- ZGP (ZnGeP2) (Fdd2, #43): AM05 energy at which optical absorption first reaches 10 per micrometre 1.973 eV, reflectance at 589 nm 43.98 %, index of refraction n for 589 nm light 4.758, extinction coefficient k at 589 nm 0.903, index of refraction n for 193 nm light 1.384, extinction coefficient k at 193 nm 2.621 [measured: ZnGeP2 (chalcopyrite, I-42d): refractive index = 3.1 (mid-infrared)]
- Na2SnSeTe (P21/m, #11): r2SCAN50 (remark: doubtful) energy at which optical absorption first reaches 10 per micrometre 3.391 eV, reflectance at 589 nm 18.32 %
- Mg2PbZnTe4 (Pm, #6), uniaxial [100] strain of +0.5%: evGW0@r2SCAN energy at which optical absorption first reaches 10 per micrometre 2.843 eV, reflectance at 589 nm 23.91 %, index of refraction n for 589 nm light 2.913, extinction coefficient k at 589 nm 0.000, index of refraction n for 193 nm light 1.936, extinction coefficient k at 193 nm 2.092
- Hg2ZnSeTe2 (P3m1, #156), at a pressure of 6 GPa: TASK energy at which optical absorption first reaches 10 per micrometre 2.035 eV, reflectance at 589 nm 30.13 %, index of refraction n for 589 nm light 3.329, index of refraction n for 193 nm light 2.146, extinction coefficient k at 193 nm 1.885
- Cs3H2F (Immm, #71): r2SCAN meta-GGA energy at which optical absorption first reaches 10 per micrometre 3.913 eV, reflectance at 589 nm 7.174 %, index of refraction n for 589 nm light 1.732, extinction coefficient k at 589 nm 0.000, index of refraction n for 193 nm light 1.622, extinction coefficient k at 193 nm 0.454
- Mg3Al2P4 (C2/c): HSE06 hybrid DFT energy at which optical absorption first reaches 10 per micrometre 3.434 eV, reflectance at 589 nm 25.32 %, index of refraction n for 589 nm light 3.026, extinction coefficient k at 589 nm 0.000, index of refraction n for 193 nm light 1.883, extinction coefficient k at 193 nm 2.774
- zinc silicon phosphide (ZnSiP2) (Pna21, #33), uniaxial [100] strain of -0.75%: DFT (PBEsol) energy at which optical absorption first reaches 10 per micrometre 2.589 eV, reflectance at 589 nm 36.19 %, index of refraction n for 589 nm light 4.019, extinction coefficient k at 589 nm 0.050, index of refraction n for 193 nm light 1.431, extinction coefficient k at 193 nm 2.768 [measured: unstrained ZnSiP2 (I-42d): refractive index = 3.06 (at 900 nm, in the basal plane, 300 K)]
- In3Ga4AlSb8 (Pm): TASK energy at which optical absorption first reaches 10 per micrometre 2.083 eV, reflectance at 589 nm 34.54 %, index of refraction n for 589 nm light 3.784, extinction coefficient k at 589 nm 0.485, index of refraction n for 193 nm light 1.195, extinction coefficient k at 193 nm 2.452
- FrRbK2Cl4 (P2/m): DD-RSH-CAM energy at which optical absorption first reaches 10 per micrometre 8.899 eV, reflectance at 589 nm 3.856 %, index of refraction n for 589 nm light 1.489, extinction coefficient k at 589 nm 0.000, index of refraction n for 193 nm light 1.595, extinction coefficient k at 193 nm 0.000
- Al6TeSe2S3 (P3m1, #156), at the lattice parameters of Ga6TeSe2S3: r2SCAN+D3(BJ) energy at which optical absorption first reaches 10 per micrometre 2.959 eV, reflectance at 589 nm 22.88 %, index of refraction n for 589 nm light 2.834, extinction coefficient k at 589 nm 0.003, index of refraction n for 193 nm light 2.196, extinction coefficient k at 193 nm 2.454
- orthorhombic germanium monosulfide (Pnma, #62), +3.6% [010]/[001] shear strain: rev-vdW-DF2 energy at which optical absorption first reaches 10 per micrometre 1.798 eV, reflectance at 589 nm 44.96 %, index of refraction n for 589 nm light 4.828, index of refraction n for 193 nm light 1.160, extinction coefficient k at 193 nm 2.547 [measured: unstrained GeS (Pnma): refractive index = 3.5 (single crystal, 298 K, zero-frequency limit, electronic part only)]
- AgGaSeSO8 (C2/m, #12), C2/m chemical order, 0% hetero-pairs: HSE06 hybrid DFT energy at which optical absorption first reaches 10 per micrometre 6.391 eV, reflectance at 589 nm 7.192 %, index of refraction n for 589 nm light 1.733, extinction coefficient k at 589 nm 0.000, index of refraction n for 193 nm light 2.010, extinction coefficient k at 193 nm 0.158
- cubic silver orthophosphate, +1.5% (001) biaxial strain: r2SCAN meta-GGA energy at which optical absorption first reaches 10 per micrometre 4.043 eV, reflectance at 589 nm 12.61 %, index of refraction n for 589 nm light 2.099, extinction coefficient k at 589 nm 0.063, index of refraction n for 193 nm light 2.021, extinction coefficient k at 193 nm 0.977 [measured: unstrained Ag3PO4 (cubic H2_1, P-43n): refractive index = 1.975 (at 589 nm)]
- CsKCa2Bi2 (P4mm, #99): MVS energy at which optical absorption first reaches 10 per micrometre 2.696 eV, reflectance at 589 nm 21.76 %, index of refraction n for 589 nm light 2.749, extinction coefficient k at 589 nm 0.000, index of refraction n for 193 nm light 1.122, extinction coefficient k at 193 nm 1.117
- Bi4Ge3O12 (I4/mmm), +1.5% uniaxial strain along [110]: rev-vdW-DF2 energy at which optical absorption first reaches 10 per micrometre 3.513 eV, reflectance at 589 nm 22.31 %, index of refraction n for 589 nm light 2.790, extinction coefficient k at 589 nm 0.040, index of refraction n for 193 nm light 2.404, extinction coefficient k at 193 nm 1.956 [measured: unstrained Bi4Ge3O12 (eulytine, I-43d): refractive index = 2.07 (single crystal, 298 K)]
- BaBi2HfO6 (R3, #146), at the lattice parameters of SrBi2HfO6: DD-RSH-CAM energy at which optical absorption first reaches 10 per micrometre 4.728 eV, reflectance at 589 nm 14.80 %, index of refraction n for 589 nm light 2.250, extinction coefficient k at 589 nm 0.000, index of refraction n for 193 nm light 2.735, extinction coefficient k at 193 nm 0.963
- Ga2Al4P5As (P3m1), -4.5% biaxial strain in the (0001) plane: DFT (PBEsol) energy at which optical absorption first reaches 10 per micrometre 3.001 eV, reflectance at 589 nm 31.58 %, index of refraction n for 589 nm light 3.566, extinction coefficient k at 589 nm 0.035, index of refraction n for 193 nm light 1.340, extinction coefficient k at 193 nm 2.848
- ScY6GaN8 (P3m1, #156), at the lattice parameters of ScIn6GaN8: SOGGA11-X energy at which optical absorption first reaches 10 per micrometre 6.101 eV, reflectance at 589 nm 14.49 %, index of refraction n for 589 nm light 2.230, extinction coefficient k at 589 nm 0.000, index of refraction n for 193 nm light 3.256, extinction coefficient k at 193 nm 0.487
- K2PbSnGeS4 (Cm, #8): HSE06 hybrid DFT energy at which optical absorption first reaches 10 per micrometre 1.861 eV, reflectance at 589 nm 29.05 %, index of refraction n for 589 nm light 3.128, extinction coefficient k at 589 nm 0.770, index of refraction n for 193 nm light 1.399, extinction coefficient k at 193 nm 2.207
- scandium(III) chloride (ScCl3) (Pmmn, #59), at the lattice parameters of YCl3: HSE06+D3 energy at which optical absorption first reaches 10 per micrometre 5.208 eV, reflectance at 589 nm 8.241 %, index of refraction n for 589 nm light 1.805, extinction coefficient k at 589 nm 0.000, index of refraction n for 193 nm light 2.316, extinction coefficient k at 193 nm 0.501
- Cu2HgSiS4 (I-42m, #121): AK13 energy at which optical absorption first reaches 10 per micrometre 1.883 eV, reflectance at 589 nm 23.67 %, index of refraction n for 589 nm light 2.754, extinction coefficient k at 589 nm 0.583, index of refraction n for 193 nm light 2.236, extinction coefficient k at 193 nm 1.094
- cesium hexafluorotantalate(V) (CsTaF6) (R-3m, #166): DD-r2SCANH energy at which optical absorption first reaches 10 per micrometre 12.67 eV, reflectance at 589 nm 2.595 %, index of refraction n for 589 nm light 1.384, extinction coefficient k at 589 nm 0.000, index of refraction n for 193 nm light 1.428, extinction coefficient k at 193 nm 0.000
- Sn4PbCdSe6 (C2/m, #12): r2SCAN meta-GGA energy at which optical absorption first reaches 10 per micrometre 1.191 eV, reflectance at 589 nm 54.72 %, index of refraction n for 589 nm light 4.911, extinction coefficient k at 589 nm 2.906, index of refraction n for 193 nm light 1.015, extinction coefficient k at 193 nm 1.449
- InAl2GaAs2P2 (Cm, #8): r2SCAN meta-GGA energy at which optical absorption first reaches 10 per micrometre 2.829 eV, reflectance at 589 nm 30.07 %, index of refraction n for 589 nm light 3.426, extinction coefficient k at 589 nm 0.072, index of refraction n for 193 nm light 1.443, extinction coefficient k at 193 nm 2.719